Q: What does PBEsol ΔSCF on r2SCAN+rVV10 geometries give for an N atom (bonded to 2 C and Sn, and to Ir of the surface; one of 2 alike) of intact adsorbed Sn(NMe2)4 on uncovered (111) face of iridium (adsorbed at a surface density of 0.98 × 10¹⁴ per cm²) (remark: its lab check passed, but had no case like this; partly dissociated, with a bond stretched by over 18%; at best metastable, as a reacted form is lower)?
A: The BE(N 1s) relative to the Fermi edge with single-line experimental calibration is 397.95 eV.

Task: estimate the optB88-vdW//r2SCAN+rVV10 result for Ge2H6 adsorbed on Si(100)-(2×1), with one H on each dimer atom (1.18 nm² cell) (remark: not checked against measurements).
Answer: energy of molecular adsorption, with negative values meaning bound -0.46 eV

Task: estimate the r2SCAN ΔSCF on HSE06 geometries result for an O atom (bonded to 4 Hf at 2.15 to 2.35 Å; 5.6 Å into the amorphous HfO2 from the interface) in a stack of HfO$_2$ on gallium-terminated (001) GaAs (remark: atoms' shifts narrowly missed their lab check; one small model of the interface).
Answer: O 1s core-level shift with respect to the mean binding energy in the a-HfO$_2$ interior 0.02 eV

Q: What does rev-vdW-DF2 give for the reaction CH3CHNCH3* → CH3CNCH3* + H* on Sc/Si-terminated ScSi(010) (axes c < a < b) (remark: not checked against measurements; the program warned about an electronic state)?
A: The reaction energy for separately adsorbed reactants and products is 0.00 eV.

Q: What does LAK on r2SCAN geometries give for an O atom (bonded to 2 In, 1 Ga and 1 Zn; 3.85 Å from the defect) at interstitial H (charge -1; as H on metal; nearest metals In at 1.9 Å, In at 1.9 Å, Zn at 3.5 Å, Zn at 3.5 Å and In at 3.6 Å) in a-In–Ga–Zn–O with cation ratio In:Ga:Zn = 4:2:3 (remark: such values missed their lab check; a learned potential made the glass; usually not the lowest form at this charge; includes a lasting rearrangement of the glass)?
A: The C_Q(¹⁷O) is 1.63 MHz.

Task: estimate the rev-vdW-DF2 result for the band of the antisymmetric deformation of SiH3 bonded to O (2 modes per cell) at the reacting site after the step O-H* + SiH3(NiPr2) → O-SiH3* + HNiPr2 on α-cristobalite SiO2(101) with 4.9 single silanols per nm² (1.6 nm² cell) (remark: such values missed their lab check in r2SCAN+rVV10; the product may have lower forms).
Answer: intensity-weighted average harmonic wavenumber 926 cm^-1

Q: What does HSE06 ΔSCF on r2SCAN geometries give for a Zn atom (neighbours O at 1.91, 2.01, 2.07 and 2.34 Å; nearest metal Ga at 2.98 Å; 2.04 Å from the defect) at an O vacancy (charge +2; the missing O was bonded to 1 In, 1 Ga and 1 Zn; nearest metals Zn at 2.0 Å, Ga at 2.3 Å, In at 2.5 Å, Ga at 3.1 Å and Ga at 3.3 Å) in non-crystalline InGaZnO$_4$ (remark: not checked against measurements; a learned potential made the glass; without the cell's charged background, about 0.2 eV higher per unit of positive charge)?
A: The Zn 2p core-level shift (CLS) from the mean Zn binding energy in the pristine film is 0.79 eV.

Q: What does r2SCAN+rVV10 give for the reaction B-O + NH3 → B-NH2 + H-O of one molecule with one B-O bond in BSG (Si$_{30}$B$_8$O$_{72}$, B:Si = 4:15) (one typical site, d(B–O) = 1.36 Å, ∠B–O–Si = 143°, attacked B coordination 3 O, leaving O coordination 1 B + 1 Si) (remark: this method missed its lab check on reaction energies; the glass is a bond-switching model)?
A: The Δ$_r$E relative to the infinitely separated molecule and glass, negative if exoergic is 0.18 eV.

Task: estimate the r2SCAN-D4/SMD//B3LYP-D4 result for the aqueous cleavage of the Ge-H bond of Ge(SiH3)F2-H (a cluster model of SiGe) by OH⁻ (3 further explicit waters, etchant at 1 mol/L, an alternative to the lowest path found, associative path) (remark: this method missed its lab check; rough, as a constrained structure stands in for a saddle; ωB97M-V's barriers for Ge and SiGe are far above those from measured etch rates).
Answer: Gibbs free energy of activation ΔG‡ at 25 °C for the greatest climb from the reactants or any previously reached minimum 113.8 kJ/mol

Task: estimate the r2SCAN result for a Zn atom (bonded to 3 O; to 4 O without the defect; 1.52 Å from the defect) at an O vacancy (charge 0; the missing O was bonded to 4 Zn; nearest metals Zn at 1.5 Å, Zn at 1.6 Å, Zn at 2.3 Å, Zn at 2.4 Å and Zn at 3.6 Å) in Ga-Zn-O in the amorphous phase (Ga:Zn at. ratio 1:5) (remark: such values missed their lab check; a learned potential made the glass).
Answer: QCC C_Q for Zn-67 -11.7 MHz and EFG asymmetry parameter η 0.76

Q: What does optB88-vdW//rev-vdW-DF2 give for CH$_3$NCH$_2$* on Si-terminated PtSi(011) (setting with b < a < c) (remark: the same calculation in rev-vdW-DF2 missed its lab check on binding energies)?
A: The harmonic Gibbs free energy of adsorption at 10 Pa and 200 °C is -0.64 eV, the harmonic Gibbs free energy of adsorption at 10 Pa and 300 °C is -0.37 eV and the harmonic Gibbs free energy of adsorption at 10 Pa and 400 °C is -0.11 eV.

Task: estimate the r2SCAN result for a Zn atom (bonded to 5 O; to 4 O without the defect; 3.94 Å from the defect) at an O vacancy holding two H (charge +2; as one H on metal and a hydroxyl; the missing O was bonded to 1 In and 2 Ga; nearest metals Ga at 1.6 Å, Ga at 2.0 Å, In at 2.6 Å, Ga at 3.2 Å and Ga at 3.3 Å) in a-In–Ga–Zn–O with cation ratio In:Ga:Zn = 1:4:1 (remark: not checked against measurements; a learned potential made the glass; without the cell's charged background, about 0.2 eV higher per unit of positive charge; with the core hole its sign may differ).
Answer: Zn 1s binding energy shift without final-state effects, relative to the Zn average in the defect-free film -0.06 eV and initial-state Zn 1s core-level binding energy shift relative to the same atom in the defect-free structure 0.00 eV

Task: estimate the r2SCAN result for N solute at the Σ19 (116)/[1-10] symmetrical tilt grain boundary of bcc Mo (one solute per 0.61 nm² of boundary area) (remark: this method missed its lab check).
Answer: minimum segregation energy over all sites, relative to an interstitial site in bulk Mo (negative if bound) -2.09 eV

Q: What does rev-vdW-DF2 give for Al(N(CH3)2)Cp adsorbed on Al/Co-terminated CoAl(110)?
A: The longest carbon-carbon bond length in the adsorbate is 1.52 Å and the Al-C bond length of the adsorbed species is 2.18 Å.

Task: estimate the binary-encounter-Bethe (BEB) theory on Hartree-Fock orbitals with an ωB97M-V threshold result for gaseous GeCl3(NCO) (name: trichloro(isocyanato)germane) (remark: not checked against measurements).
Answer: k$_{ion}$ (Maxwellian electrons, k$_{BT}$ = 2 eV) 1.3e-16 m³/s, k$_{ion}$ (Maxwellian electrons, k$_{BT}$ = 3 eV) 1.6e-15 m³/s, k$_{ion}$ (Maxwellian electrons, k$_{BT}$ = 5 eV) 1.4e-14 m³/s and k$_{ion}$ (Maxwellian electrons, k$_{BT}$ = 10 eV) 8.7e-14 m³/s

Task: estimate the transition-state theory with Eckart tunneling on PW6B95-D3(BJ)//ωB97X-D3(BJ) result for the gas-phase reaction Ru(tmm)(CO)2 + Si(CH3)(OSiH3)3 → Ru(Si(OSiH3)3)(CH3)(tmm)(CO)2 (second reactant: a molecular model of a methyl; surface modeled: a low-k organosilicate; tmm: trimethylenemethane) (remark: not checked against measurements; the pair has a much lower bound form, so the molecule may stay on the site instead).
Answer: decadic logarithm of the reaction rate constant in cm³ per molecule per second at 100 °C in the high-pressure limit -21.7, decadic logarithm of the reaction rate constant in cm³ per molecule per second at 200 °C in the high-pressure limit -20.7, decadic logarithm of the reaction rate constant in cm³ per molecule per second at 300 °C in the high-pressure limit -20.1 and decadic logarithm of the reaction rate constant in cm³ per molecule per second at 400 °C in the high-pressure limit -19.6